First-principles data

a Ca3 Ir1 N1(130) slab [Cmcm] was studied in DFT-r2SCAN, where its E_vac − EF equals 2.63 eV.
a Nb1 Si2 Ta3(111) slab [Cmmm] was studied in DFT-r2SCAN, where its E_vac − EF equals 3.95 eV.